formula; system; method; remark; result
adsorbate-free Ru (0001) facet; "C atom (in C2H6In; bonded to 3 H and In; one of 2 alike) of the adsorbed product of the step InMe3 → InMe2* + Me*, adsorbed at an areal density of 0.99/nm²"; r²SCAN+rVV10; the product may have lower forms; "bonded C–H distance 1.09 Å; bonded C–In distance 2.19 Å; vertical offset Δz from the highest non-H atom of the pre-adsorption surface 3.6 Å"
a-In–Ga–Zn–O with cation ratio In:Ga:Zn = 1:3:6; O atom (neighbours Ga at 1.88 Å (which has 4 O), Zn at 2.02 Å (4 O), Zn at 2.03 Å (5 O), Zn at 2.05 Å (4 O)), defect-free, melt-quenched sample 2, broadened by 1 eV, energy scale aligned to the experimental peak of ZnO; r²SCAN with half a core hole; "such values missed their lab check; a learned potential made the glass"; "O K-edge XANES onset energy at σ = 0.25 Mb 532.63 eV; intensity-weighted mean energy of the O K-edge absorption (528–548 eV) 539.14 eV; oxygen K-edge absorption peak energy (1st of 2 peaks) 537.3 eV; O K-edge absorption peak energy (2nd of 2 peaks) 545.8 eV"
InP; Sc atom occupying an In lattice site, charge state q = 0; r²SCAN; -; Sc self-force constant (same in all directions) 9.6 eV/Å²
a-HfO2 with a surface OH coverage of 6.7 per nm²; "reaction O-[C4H12NSi]* + Hf(MeCp)2Me2 → O-Hf(MeCp)2Me* + [C4H12NSi]Me (Hf(MeCp)2Me2 = dimethylbis(methylcyclopentadienyl)hafnium) at a full inhibitor layer of bis(dimethylamino)dimethylsilane (bound by SiMe2(NMe2)2 + H* → SiC4H12N* + C2H7N; 1.7 per nm²), simulation cell cross-section 1.19 nm²"; r²SCAN+rVV10; "not checked against measurements; from a constrained structure, not a true saddle; one patch of a glass that a learned potential made; other bonds change too"; energy of the transition state with respect to the separated reactants 3.05 eV
ZnO; N atom occupying an O lattice site paired with interstitial Zn, charge +2, spin 1/2, about C1 symmetry, nucleus: Zn with 4 O at 1.92 to 2.26 Å, 1 N at 2.11 Å and 5 Zn at 2.48 to 2.65 Å, part of the defect, 2.11 Å from the atom with the most spin; PBEsol on HSE06 geometries; the isotropic part lacks core polarization; "a_iso(⁶⁷Zn) -14.1 MHz; axial hyperfine parameter b(⁶⁷Zn) (where A∥ = a + 2b) -0.81 MHz"
layer of SiH adsorbates on the mixed Sc–Si termination of ScSi(010) (axis convention c < a < b); cell cross-section 1.16 nm^2; rev-vdW-DF2; "not checked against measurements; lies above a mixture of thinner and denser layers in rev-vdW-DF2"; E_f per adsorbate at 5.2 nm⁻² (average, referenced to SiH4(g) and H2(g)) -0.44 eV
CF2ICFI⁺ formation from gas-phase CF2ICF2I (e⁻ + CF2ICF2I → CF2ICFI⁺ + F + 2e⁻); parent molecule: tetrafluoro-1,2-diiodoethane; PBE0-D3(BJ)//ωB97X-D3(BJ); -; 0 K thermochemical limit for the reaction 12.71 eV
third intermediate in the aqueous cleavage of the Si-Si bond of Si(OH)3-SiH2OH (a cluster model of silicon) by water; "3 further explicit waters, in pure water, associative path; at this point: with the bond broken and a new group on the center"; ωB97M-V/SMD//B3LYP-D4; -; "IAO charge on the central Si atom 1.95 e; partial charge on the leaving silicon from intrinsic atomic orbital analysis 0.16 e"
CuCl2(001) slab; reaction CuH* + Cl* → Cu vacancy + CuHCl(g) at a top Cu atom (originally bonded to 4 Cl), 1.67 nm^2 surface supercell; rev-vdW-DF2//r²SCAN+rVV10; "not checked against measurements; a lower magnetic state may exist; a state may be metastable; its electronic state is in doubt"; desorption energy (E_des) of the etch product 3.48 eV
the gas-phase dissociation BH2(NCO)⁻ → BH2 + NCO⁻; -; ωB97M-V//ωB97X-D3(BJ); not checked against measurements; energy of dissociation at 0 K 2.66 eV
rutile TiO2; (001) thin film strained to match IrO2 in plane, space group P42/mnm, a ≤ b in the ideal rutile setting; GGA-PBEsol; the same calculation in PBEsol on the r2SCAN+rVV10 structure missed its lab check; "aa component of the electronic dielectric tensor 7.62; relative permittivity at optical frequencies for E ∥ b 7.62; ε^∞_cc 8.67"
amorphous In-Ga-Zn oxide (In:Ga:Zn = 3:1:1); "O atom (bonded to 1 In and 2 Zn; 3.20 Å from the defect) at interstitial H (charge +1; as a hydroxyl; nearest metals In at 2.6 Å, In at 2.7 Å, In at 2.8 Å, Ga at 2.8 Å and In at 3.0 Å)"; r²SCAN; "not checked against measurements; a learned potential made the glass; without the cell's charged background, about 0.2 eV higher per unit of positive charge; with the core hole its sign may differ"; "initial-state contribution to the O 1s binding energy shift from the average over O atoms in the defect-free film -0.36 eV; change in the atom's initial-state O 1s binding energy on introducing the defect 0.22 eV"